Calculated properties

Calculations on the (11-20) surface of CdSiAs2 (space group R3m) (4.1 Å film) with PBE+D3(BJ) yield an ionisation energy of 5.3 eV.
Calculations on the (11-20) face of Cd2SeTe (space group R3m) (6.8 Å thin film) with MACE-MPA-0+D3(BJ) (machine-learned potential) yield a γ_surf of 0.4 J/m^2.